Formula  Symmetry  Case  Method  Remark  Result
interstitial H near the interface of orthorhombic Hf0.5Zr0.5O2(100) on amorphous SiO2  -  4.0 Å into the orthorhombic Hf0.5Zr0.5O2 from interface 2, bonded to 1 O at charge +1, bonded to 2 Hf + 1 Zr at charge -1  r2SCAN  one site in one model; shallow levels aren't counted  stable charge state (E_F at VBM of orthorhombic Hf0.5Zr0.5O2) 1 e; lowest-energy charge state with the Fermi level at the conduction-band minimum of orthorhombic Hf0.5Zr0.5O2 -1 e
CH3F(ads) → CH3(ads) + F(ads) on Al-terminated γ-TiAl(110)  -  -  rev-vdW-DF2  the program warned about an electronic state  transition-state C–F bond length for the bond being broken 1.90 Å; ν‡ (magnitude of the imaginary frequency, fixed slab) 459 cm⁻¹; net Bader charge of the adsorbate at the transition state -0.48 e; ZPE correction to E_a,fwd -0.11 eV
amorphous In-Ga-Zn oxide (In:Ga:Zn = 2:1:3)  -  Zn atom (bonded to 5 O at 1.91 to 2.45 Å), defect-free, quenched sample 2  LAK on r2SCAN geometries  such values missed their lab check; a learned potential made the glass  ⁶⁷Zn NQCC (C_Q) -22.7 MHz
Lu3Pt4  R-3  r2SCAN structure  r2SCAN + Boltzmann transport with a constant mean free path  this method missed its lab check; the mean Hall coefficient's sign depends on the scattering that is assumed; the bands' parts of the mean Hall coefficient nearly cancel, so unequal scattering could change even its sign  ordinary Hall coefficient R_0 at 295 K in a weak field parallel to a (negative for electron-like carriers) 2.91 ×10⁻¹⁰ m³/C; ordinary Hall resistivity per unit field ρ_H/B at 295 K for weak B along c (negative for electron-like conduction) -1.28 ×10⁻¹⁰ m³/C; 295 K ordinary Hall coeff. (low field, avg. over directions, − for electrons, + for holes) 1.51 ×10⁻¹⁰ m³/C